Simulation summary

RPBE run on Ca2NiAu [Pmma, orthorhombic], (001) face finished: adsorption energy of CO by RPBE = -1.50 eV
RPBE run on iron palladium [P4/nmm, tetragonal], (001) face, slab: large finished: adsorption energy of CO by RPBE = -0.94 eV
RPBE run on LaPd6ThSe4S4 [P2/m, monoclinic], (12-1) face finished: adsorption energy of CO by RPBE = -0.90 eV
RPBE run on Zr2GeSiSe2 [P-4m2, tetragonal], (001) face, slab: large finished: adsorption energy of CO by RPBE = -0.08 eV
RPBE run on PdPt2Ag12Au21 [P-3m1, trigonal], (0001) face finished: adsorption energy of CO by RPBE = 0.02 eV, adsorption energy of COOH by RPBE = 0.21 eV, adsorption energy of CO less that of COOH by RPBE = -0.19 eV
RPBE run on RbTiO2 [R-3m, rhombohedral], (0001) face (remark: relaxed again to a volume 13% larger than its try's) finished: adsorption energy of CO by RPBE = -0.33 eV
RPBE run on Pd5Al4Sn2 [P-3m1, trigonal], (0001) face, slab: large finished: adsorption energy of CO by RPBE = -0.01 eV
RPBE run on Ru2SnP2 [I4/mmm, tetragonal], (001) face finished: adsorption energy of CO by RPBE = -0.02 eV, adsorption energy of COOH by RPBE = -0.23 eV, adsorption energy of CO less that of COOH by RPBE = 0.21 eV